Simulation summary

Calculations on Hf8C3N2 (C2/m) with linear response in r2SCAN yield an electron-phonon coupling constant λ of 0.35.